Computed values

Task: estimate the DD-PBE0 on HSE06 geometries result for Re on Ga's site in InGaZnO4 (space group P2/m) (Ga and Zn ordered in rows, charge +3, spin 1/2, about Cs symmetry, nucleus: Zn with 4 O at 1.91 to 2.10 Å, 3.34 Å from the atom with the most spin, mean of 2 alike) (remark: the isotropic part lacks core polarization).
Answer: ⁶⁷Zn Fermi contact parameter a 1.91 MHz and ⁶⁷Zn anisotropic hyperfine constant b (A∥ = a + 2b) 0.14 MHz

Task: estimate the DD-PBE0 on HSE06 geometries result for a zinc vacancy in wurtzite ZnO (charge +1, spin 3/2, about C3v symmetry, nucleus: Zn with 4 O at 1.94 to 2.00 Å, 2.0 Å from the atom with the most spin, mean of 6 alike) (remark: the isotropic part lacks core polarization).
Answer: ⁶⁷Zn Fermi contact parameter a -6.30 MHz and ⁶⁷Zn anisotropic hyperfine constant b (A∥ = a + 2b) -0.63 MHz